Calculated properties

Ni substituting for Si in Y5Si3 (P63/mcm) (1 in 12) was studied in r²SCAN, where its lattice parameter a equals 8.428 Å, its c-axis length equals 6.409 Å, its average nearest-neighbor distance at the 11-coordinate dopant site equals 3.177 Å and its volumetric strain based on volume per atom equals -0.254 %.

A 2D sheet of MoTlOCl$_{4}$ was studied in HSE, where its lattice parameter a equals 4.253 Å, its unit-cell parameter b equals 7.381 Å and its z$_{max}$ − z$_{min}$ of the atomic positions equals 3.253 Å.

The point defect B$_\text{Be}$ in orthorhombic BeCdSe$_{2}$ (Pmn2$_{1}$, No. 31) (substituted fraction x = 1/8) was studied in r²SCAN, where its lattice parameter a equals 3.879 Å, its unit-cell parameter b equals 8.217 Å, its c-axis length equals 5.567 Å, its average nearest-neighbor distance at the 4-coordinate dopant site equals 2.125 Å and its volumetric strain based on volume per atom equals -0.439 %.

Within r²SCAN, PtAu15 (P-6m2) is found to have a lattice parameter a of 5.725 Å and a c-axis length of 9.824 Å.